DFT results

When Ca3Ga2Ge2 [Immm] is calculated with r2SCAN, the Ge 4p orbital occupancy per atom is 3.7 and the Ge 4p-band center vs. E_F (occupied states) is -2.31 eV.